Hf4SeS3Te4, two-dimensional crystal | DFT (PBE) | avg. NN distance r_NN: 2.678 Å | geometric thickness (center to center of the outermost atoms): 3.418 Å | lattice parameter a: 7.625 Å | mean nearest-neighbour (NN) distance of selenium for a coordination number of 3: 2.685 Å | mean nearest-neighbour (NN) distance of sulfur for a coordination number of 3: 2.547 Å
HfZr2TiO8 in Cm | DFT (r2SCAN) | lattice parameter a: 11.09 Å | lattice parameter b: 3.960 Å | c-axis length: 7.891 Å
RhSn in P213, (001) surface, 7.6 Å film | DFT (r2SCAN) (remark: doubtful: it includes the strain energy of another functional's geometry) | E_surf: 1.04 J/m2
ordered Sc0.5Al0.5N in Pmmn | DFT-LDA | ρ_calc: 4.338 g cm⁻³ | avg. NN distance r_NN: 2.059 Å | lattice parameter a: 2.980 Å | lattice parameter b: 4.321 Å | c-axis length: 5.941 Å | mean nearest-neighbour (NN) distance of aluminum for a coordination number of 6: 2.079 Å
B1 magnesium oxide (110) surface, film thickness 7.5 Å | revTPSS | valence band maximum below the vacuum level: 4.60 eV; vs experiment: MgO (Fm-3m): ionisation energy 6.7 eV (MIES)
RhCuAl4 in I422, neutral Al-on-Cu antisite, 24-atom cell | TPSS | electronic density of states near the Fermi level (within about 0.4 eV): 0.418 states/eV per atom
InLiO in P4/mmm, V_In[0] center, 24-atom host supercell | DFT (PBEsol) | electronic density of states near the Fermi level (within about 0.4 eV): 0.209 states/eV per atom
ordered Zr0.5Ti0.5Si2 (010) surface in Pmmn, film thickness 3.6 Å | DFT (r2SCAN) | WF: 4.18 eV
Al2Cu in P-3m1 | DFT (PBE) | electronic density of states near the Fermi level (within about 0.2 eV): 0.230 states/eV per atom | average Fermi velocity: 10.41 10⁵ m/s
zinc silicon nitride (ZnSiN2) in P3m1 | DFT (PBEsol) | calculated smallest direct gap: 0.718 eV
NbWMo2Se8 in Pmm2, neutral Mo vacancy (site 1 of 2), 24-atom cell | r²SCAN+D3(BJ) | mean outward relaxation of the nearest neighbours around the defect: -0.005 Å | maximum atomic displacement in the host lattice: 0.070 Å
ordered In0.5Ga0.5Se in Cm, two-dimensional crystal, 1 layer thick | r²SCAN+rVV10 (remark: doubtful) | valence band maximum below the vacuum level: 5.52 eV
InAlPAs in R3m, neutral P interstitial, under -1.5% of biaxial strain in the (0001) plane (on the ordered crystal's own axes), 28-atom cell, from the pure elements | DFT (PBEsol) | defect formation enthalpy ΔH_f: 2.25 eV
VCrP2Se8 in C2 | r²SCAN+rVV10 | formation energy from the elements: -0.44 eV atom⁻¹
zincblende indium nitride (110) surface, film thickness 7.1 Å | r²SCAN+D3(BJ) | valence band maximum below the vacuum level: 5.44 eV
KAgAlF5 in Pmmm | DFT (PBEsol) | conduction-band effective mass: 0.65 m_0